Calculated properties

Formula; Theory; Result
abstraction reaction MoOCl3 + SiCl3 → MoOCl2 + SiCl4 in the gas phase; ωB97X-D3(BJ); "Mo-Cl distance (reacting bond in the first reactant) 2.24 Å; Mo-Cl Mayer bond order (reacting bond in the first reactant) 1.09; Hirshfeld charge on the Mo in the first reactant 0.76 e"
the gas-phase protolysis MoO(CH3O)Cl3 + CH3OH → MoO(CH3O)2Cl2 + HCl; ωB97X-D3(BJ); "Mo-Cl distance (reacting bond in the first reactant) 2.30 Å; Mo-Cl Mayer bond order (reacting bond in the first reactant) 1.00; Hirshfeld charge on the Mo in the first reactant 0.86 e; H-O distance (reacting bond in the second reactant) 0.96 Å; H-O Mayer bond order (reacting bond in the second reactant) 0.98"